Simulation summary

r²SCAN on HSE06 geometries predicts that the complex formed by an oxygen atom occupying a nitrogen lattice site and a sulfur atom occupying a nitrogen lattice site in AlN (charge +1, spin 1/2, about C1 symmetry, nucleus: N with 4 Al at 1.86 to 1.90 Å, 1.86 Å from the atom with the most spin) (remark: this charge is never the stable one) has a C$_Q$(¹⁴N) of -0.44 MHz and a Voronoi spin population of the atom of 0.055 electrons. PBEsol on HSE06 geometries gives the complex formed by a magnesium atom occupying a boron lattice site and a nitrogen-on-boron antisite defect in h-BN (at the measured lattice, charge 0, spin 1/2, about C1 symmetry, nucleus: N with 1 N at 1.31 Å, 1 B at 1.44 Å and 1 Mg at 1.94 Å, 1.31 Å from the atom with the most spin) (remark: the sign means little, as η is near 1) a C$_Q$(¹⁴N) of 4.87 MHz.